DFT results

With r2SCAN, we obtain for Mg7InCu2Ga2 (P1) (middle pair) a minimum In–In separation of 3.732 Å.
Calculations on As14In2Te19 (P1) (middle pair) with rVV10 yield a minimum In–In separation of 4.317 Å.
Calculations on Hf$_9$In$_2$Ga$_{25}$ (I4/mmm) (far configuration) with r2SCAN yield a minimum In–In separation of 4.561 Å.
With HSE06, we obtain for In$_2$B$_{25}$P$_{27}$ (I$\bar{4}$m2) (middle dopant pair) a minimum In–In separation of 4.627 Å.